r²SCAN+rVV10 gives C4H26B14N4O26 (P-1, #2) a me* at 9° from [110] of 0.83 m_0, a me* at 7° from [1−10] of 1.0 m_0 and a conduction-band effective mass at 3° from the normal to the (001) plane of 1.1 m_0. r²SCAN+rVV10 predicts that C13H10ClNO3S (P-1, #2) has a me* at 10° from [1−1−1] of 2.7 m_0, a me* at 6° from [1−11] of 17 m_0 and a me* at 25° from [110] of 42 m_0. r2SCAN gives Sc2PS (R-3m, #166) a reflectance dip wavelength of 750 nm and a reflectance R(λ_dip) of 13 %. r²SCAN+rVV10 predicts that PdIrTe4 (P2/m, #10) has a density of states at the Fermi energy of 0.33 per eV per atom.